Calculated properties

Within r2SCAN+rVV10, a single Co adatom on freestanding graphene with a four-atom hole (one C and its three neighbours) passivated by one H per rim atom (6 rim atoms) (adatom at its binding site) (remark: this method missed its lab check) is found to have a normal distance to the central plane of the 2D layer of 1.18 Å.

Within r2SCAN+rVV10, a single Al adatom on free-standing pristine monolayer 1H-MoS2 under 4% biaxial tensile strain (at the highest point of the minimum-energy path through the sheet) is found to have a normal distance to the central plane of the 2D layer of 0.96 Å, a Bader charge of Al of 2.29 e, an atomic moment of aluminum by Hirshfeld analysis of 0.05 μB, a total spin moment of the cell of 1 μB, a shortest Al-S distance of 2.11 Å and a shortest Al-Mo distance of 2.46 Å.

lone Y adatom on a suspended 1H-MoS2 sheet, one layer thick, with a 21.8° tilt boundary of pentagons and heptagons with Mo-Mo bonds (at the highest point of the minimum-energy path through the sheet) was studied in r2SCAN+rVV10, where its normal distance to the central plane of the 2D layer equals 0.68 Å, its Bader charge of Y equals 1.53 e, its atomic moment of yttrium by Hirshfeld analysis equals 0.00 μB, its total spin moment of the cell equals 1 μB, its shortest Y-S distance equals 2.53 Å and its shortest Y-Mo distance equals 2.63 Å.

isolated Au atom on substrate-free 1T-ZrS2 single layer with a cross-layer S vacancy pair on nearest-neighbour top and bottom sites (adatom at its binding site) was studied in r2SCAN+rVV10 (remark: this method missed its lab check), where its normal distance to the central plane of the 2D layer equals 1.56 Å.

Within r2SCAN+rVV10, Sb adatom on freestanding h-BN (monolayer) with a four-atom pore, made by removing one N and its three neighbours, with all 6 rim atoms replaced by O (adatom at its binding site) (remark: this method missed its lab check) is found to have a normal distance to the central plane of the 2D layer of 2.68 Å.

a single Cd adatom on free-standing monolayer h-BN with a six-atom ring vacancy (adatom at its binding site) was studied in r2SCAN+rVV10 (remark: this method missed its lab check), where its normal distance to the central plane of the 2D layer equals 0.00 Å.

Within r2SCAN+rVV10, one He atom on free-standing monolayer h-BN with a six-atom hole (one ring) whose 6 rim atoms each carry one H (at the physisorption minimum) is found to have a d⊥ from the sheet midplane of 2.48 Å, a lateral dist. to defect center of 0.56 Å, a Bader charge on He of 0.00 e, a shortest distance between the guest He and the H atoms of the sheet of 2.96 Å, a shortest distance between the guest He and the B atoms of the sheet of 3.62 Å and a shortest distance between the guest He and the N atoms of the sheet of 3.54 Å.

Within r2SCAN+rVV10, single Ir atom on unsupported graphene with a six-carbon hole (one ring) functionalized with F, one per rim atom on all 6 rim atoms (at the highest point of the minimum-energy path through the sheet) (remark: the highest hop lies on one face, not in the crossing) is found to have a normal distance to the central plane of the 2D layer of 1.76 Å, a Bader charge of Ir of 0.48 e, an atomic moment of iridium by Hirshfeld analysis of 0.58 μB, a total spin moment of the cell of 1 μB, a shortest Ir-C distance of 1.96 Å and a shortest Ir-F distance of 2.08 Å.

Within r2SCAN+rVV10, Mn adatom on freestanding h-BN (monolayer) with a four-atom pore, made by removing one N and its three neighbours, with all 6 rim atoms replaced by O (adatom at its binding site) (remark: this method missed its lab check) is found to have a normal distance to the central plane of the 2D layer of 2.24 Å.

one Sb atom on a free-standing 1H-MoS2 monolayer with an S tetravacancy, two adjacent sites vacant in both the top and bottom faces (at the highest point of the minimum-energy path through the sheet) was studied in r2SCAN+rVV10, where its normal distance to the central plane of the 2D layer equals 0.00 Å, its Bader charge of Sb equals -0.25 e, its atomic moment of antimony by Hirshfeld analysis equals 0.02 μB, its total spin moment of the cell equals 1 μB, its shortest Sb-Mo distance equals 2.49 Å and its sheet distortion energy (E_dist) equals 4.01 eV.

magnesium adatom on freestanding polycrystalline-type graphene with a 21.8° tilt grain boundary of pentagon-heptagon (5-7) dislocations (at the highest point of the minimum-energy path through the sheet) was studied in r2SCAN+rVV10, where its normal distance to the central plane of the 2D layer equals 0.08 Å, its Bader charge of Mg equals 1.66 e, its atomic moment of magnesium by Hirshfeld analysis equals 0.00 μB, its total spin moment of the cell equals 0 μB, its shortest Mg-C distance equals 1.84 Å and its sheet distortion energy (E_dist) equals 7.98 eV.

single Cd atom on free-standing monolayer 1H-TaS2 with a single Ta vacancy (adatom at its binding site) was studied in rev-vdW-DF2 (remark: the same calculation in r2SCAN+rVV10 missed its lab check), where its normal distance to the central plane of the 2D layer equals 0.07 Å.